{"compound": "Pca2₁ ZrO2", "system": "(111) orientation, +2% biaxial strain, uniform P reversal, +P → tetragonal → -P", "method": "LDA", "remark": "the same calculation in r2SCAN+rVV10 missed its lab check; real films switch at far lower fields", "Ec,int from the path's maximum slope, forward direction [MV/cm]": 8.5, "homogeneous-switching coercive field from the path's steepest slope, backward [MV/cm]": 8.4}
{"compound": "gas-phase reaction TeMe(vinyl) → TeMe + vinyl", "method": "a collision-limit estimate on r2SCAN-D4//PBE0-D3(BJ)", "remark": "not checked against measurements; spin-orbit coupling is treated only roughly", "upper-limit estimate of log10(k∞ / s⁻¹) at T = 200 °C": -8.3, "upper-limit estimate of log10(k∞ / s⁻¹) at T = 300 °C": -3.7, "upper-limit estimate of log10(k∞ / s⁻¹) at T = 400 °C": -0.4}
{"compound": "gas-phase reaction Pb(OEt)2 → Pb(OH)(OEt) + C2H4", "method": "PBE0-D3(BJ)", "remark": "not checked against measurements", "ΔH_rxn at 298 K [kJ/mol]": 65.8, "entropy of reaction at 298 K and 1 bar [J/(mol K)]": 157}
{"compound": "wurtzite AlN alloyed with Sc at 27.1% of the cation sites", "system": "(0001) film, biaxial strain ε = +1%, one quasi-random cation arrangement in an Al35Sc13N48 cell", "method": "LDA", "remark": "not checked against measurements", "low-frequency dielectric constant for E ⊥ c, clamped cell": 9.61, "static dielectric constant along c at fixed strain": 13.53}